Simulation summary

[PBEsol] hexagonal Zr₆BSi₂ (space group P6̄2m, hexagonal) (remark: without LO-TO splitting): top zone-centre optical mode = 513 cm⁻¹
[r2SCAN] Bi2Te2SeS (space group P-1), on the lattice of Sb2Te2SeS (remark: without LO-TO splitting): top zone-centre optical mode = 307 cm⁻¹